HSE06 hybrid DFT gives S-decorated O vacancy near the interface of amorphous HfO2 on amorphous In3GaZn2O8 (0.5 Å deep in a-In3GaZn2O8, measured from interface 1) (remark: one site in one model; a lower structure may be missing; includes a wider rearrangement of the stack; not checked against measurements) an energy released on binding a free S atom, with the Fermi level at the valence-band maximum of amorphous In3GaZn2O8 of 9.32 eV and an Eb(S) at EF = midgap of a-In3GaZn2O8 (vs. free S atom, Eb > 0 means bound) of 4.79 eV.
HISS gives an O vacancy with added S near the interface of Al2O3 on cation-terminated In0.5Ga0.5As(001) (depth 0.1 Å in In0.5Ga0.5As from interface 1, upper cation-terminated In0.5Ga0.5As(001)/Al2O3 interface) (remark: one site in one model; includes a wider rearrangement of the stack; not checked against measurements) an energy gain on capture of a free S atom (positive if bound) without change of the charge state 0 of 3.58 eV, an energy cost of removing the bound S as a free atom with the Fermi energy at the valence band edge Ev of In0.5Ga0.5As of 3.58 eV, an Eb vs. free S atom (EF = Ev + Eg/2 in In0.5Ga0.5As, > 0 if bound) of 3.58 eV and a binding energy relative to an isolated S atom with the Fermi level at the conduction band minimum of In0.5Ga0.5As (positive = bound) of 3.58 eV.